DFT results

tetragonal NiY2Zn (P4/mmm); DFT-HSE06 (remark: doubtful: it includes the strain energy of another functional's geometry); formation energy per atom -0.38 eV/atom
Rb2NbO3F (I4mm); r2SCAN+D3(BJ); formation energy per atom -2.82 eV/atom
orthorhombic Nb3PtTa2 (Cmmm); DFT-r2SCAN; formation energy per atom -0.25 eV/atom
orthorhombic CrGaS3 (Cmc21); rev-vdW-DF2; formation energy per atom -0.79 eV/atom
orthorhombic CaS2Se2Sr (Pnc2); WC (remark: doubtful: it includes the strain energy of another functional's geometry); formation energy per atom -1.38 eV/atom
monoclinic FeLiO6Sn2 (C2/c); r2SCAN+rVV10 (remark: not the ground state; doubtful: it includes the strain energy of another functional's geometry); formation energy per atom -1.80 eV/atom
orthorhombic Au3HgPt4Zr (Fmm2); r2SCAN-L (remark: doubtful: it includes the strain energy of another functional's geometry); formation energy per atom -0.25 eV/atom
orthorhombic Hf2Rh3Zr3 (Immm); DFT-HSE06 (remark: doubtful: it includes the strain energy of another functional's geometry); formation energy per atom -0.68 eV/atom